DFT results

vdW-DF-C09 gives Ti3TaSn2 in P-3m1 a DOS near E_F (about ±0.2 eV) of 0.768 states/eV per atom.